DFT results

amorphous SiO2 (low density), reaction Si-O + H2O → Si-OH + H-O of one molecule with one Si-O bond, for the bond with the lowest-lying transition state identified by rev-vdW-DF2 on r2SCAN+rVV10 geometries (remark: barely checked against measurements; the glass is a bond-switching model; probably about 0.2 eV too low, to judge by coupled cluster on molecules) → barrier to reaction from the molecule's energetically most favourable state beside the bond 0.95 eV
2×1-reconstructed Si(001), otherwise H-terminated, reaction NH3(g) → NH2* + H* (dissociative adsorption) at the two atoms of one dimer (bare Si and bare Si), 2.36 nm² slab cell by r2SCAN+rVV10 (remark: this method missed its lab check on barriers) → ΔE‡ (from the adsorbed state) 0.79 eV, relative energy of the transition state (zero = separated reactants) -0.62 eV, reverse activation energy 1.83 eV
hydroxylated α-Al2O3(0001) with 15.3 bridging OH/nm², reaction O-H* + ZrCp(NMe2)3 → O-Zr(C5H5)(NMe2)2* + HNMe2 (first ligand exchange), 1.37 nm² slab cell by rev-vdW-DF2//r2SCAN+rVV10 (remark: r2SCAN+rVV10 missed its lab check on barriers) → ΔE‡ (from the adsorbed state) 1.09 eV, relative energy of the transition state (zero = separated reactants) 0.24 eV, activation energy of the reverse reaction starting from the adsorbed products 0.36 eV
−3.0% in-plane-strained GaN(10-10) with no spectator adsorbates, reaction NH3(g) + CH3* → NH2* + CH4(g) (exchange with a surface group; the molecule's H atom bonds to the surface group's C atom, and the rest of the molecule stays on the surface) at a surface Ga atom, next to an H-covered N atom, in-plane cell area 1.24 nm² by r2SCAN+rVV10 (remark: not checked against measurements) → ΔE‡ (from the adsorbed state) 1.60 eV, relative energy of the transition state (zero = separated reactants) -0.17 eV, activation energy of the reverse reaction starting from the adsorbed products 0.89 eV
otherwise clean Si(001)-(2×1) surface, reaction H* + H* → H2(g) (recombinative desorption) at neighbouring atoms of two dimers in one row (Ge-H and Ge-H), 2.36 nm² slab cell by HSE06-D3(BJ)//r2SCAN+rVV10 (remark: r2SCAN+rVV10 missed its lab check on barriers; a state with two lone dangling bonds may have a lower, spin-polarized form) → activation energy 1.71 eV, activation energy of the reverse reaction starting from the adsorbed products 0.67 eV
hydroxylated wurtzite ZnO(0001), OH_br density = 5.6 nm⁻² (br = bridging), reaction O-H* + SiH3(NiPr2) → O-SiH3* + HNiPr2 (first ligand exchange), 1.08 nm² slab cell by HSE06-D3(BJ)//r2SCAN+rVV10 (remark: r2SCAN+rVV10 missed its lab check on barriers; a barrierless path may exist; other bonds change too; the polar slab has an unscreened field) → ΔE‡ (from the adsorbed state) 0.32 eV, overall reaction barrier, maximum energy rise from any state to a subsequent state, including product desorption 1.44 eV
NH2/NH-terminated amorphous Si3N4 (4.3 NH2/nm², 4.3 NH/nm²), reaction N-H* + Mo(NtBu)2(NMe2)2 → N-Mo(NtBu)2(NMe2)* + HNMe2 (Mo(NtBu)2(NMe2)2 = bis(tert-butylimido)bis(dimethylamido)molybdenum) at a full inhibitor layer of acetylacetone (enol) (bound by Hacac + NH2* → C5H7O2* + NH3; 3.4 per nm²), less one molecule per cell,, lateral cell area: 1.16 nm² by rev-vdW-DF2//r2SCAN+rVV10 (remark: not checked against measurements; crowded by its periodic images; from a constrained structure, not a true saddle; its edge-sharing tetrahedra may be unusually reactive; one patch of a glass that a learned potential made; the slab has a lower form) → barrier height measured from the adsorbed state 3.44 eV
bare TiN(100), reaction [C6H6N]* + Hf(NMe2)4 → NMe2* + [C6H6N]Hf(NMe2)3 (Hf(NMe2)4 = tetrakis(dimethylamido)hafnium) at a full inhibitor layer of aniline (bound by aniline → C6H6N* + ½ H2; 4.5 per nm²), 1.78 nm² cell by rev-vdW-DF2//r2SCAN+rVV10 (remark: not checked against measurements; from a constrained structure, not a true saddle; its electronic state is in doubt) → barrier height measured from the adsorbed state 4.53 eV
otherwise adsorbate-free AlN(11-20) surface, reaction H* + H* → H2(g) (recombinative desorption) at two bonded surface atoms (Al-H and N-H), 1.07 nm² slab cell by ωB97M-V//r2SCAN+rVV10 (remark: r2SCAN+rVV10 missed its lab check on barriers) → activation energy 1.71 eV, activation energy of the reverse reaction starting from the adsorbed products 1.02 eV